Crystal	Symmetry	Theory	Result
O6PdSr4	R-3c, #167	DFT-r2SCAN	G 56.0 GPa; Young's modulus 142 GPa; Poisson coefficient 0.27; crystal density 5.65 g/cm3; bulk modulus 103 GPa; universal anisotropy index (5G_V/G_R + K_V/K_R − 6) 0.16
BaFK2Sb	P4/mmm, #123	r2SCAN+rVV10	shortest K–F bond length 2.59 angstrom; shortest Ba–F bond length 2.78 angstrom; shortest Ba–Sb bond length 3.66 angstrom
AsLa2Se	I4_1/amd, #141	r2SCAN+rVV10	Re ε_r at 633 nm wavelength 6.2; imaginary dielectric function ε_2(633 nm) 1.7
CuPdS2	Pmna, #53	DFT-r2SCAN	average net Bader charge per Cu atom 0.66 e; average net Bader charge per Pd atom 0.36 e; average net Bader charge per S atom -0.51 e
Ag2Ca3Zn	P4/mmm, #123	DFT-r2SCAN	average Bader volume of Ca 15.2 Å³; average Bader volume of Ag 35.0 Å³; average Bader volume of Zn 33.1 Å³
lanthanum rhodium oxide (LaRhO3)	Imma, #74	DFT-r2SCAN	m_h* (∥ c) 1.3 mₑ; hole effective mass along the a axis 1.9 mₑ; b-axis hole effective mass 18 mₑ
SrMnNiP2	I-4m2	DFT-r2SCAN	EFG V_zz (P) -1.91 ×10²¹ V/m²; P-site field-gradient asymmetry parameter 0.50
Li2Cu2ThSe4	C2/m	DFT-r2SCAN	average electron effective mass 0.77 mₑ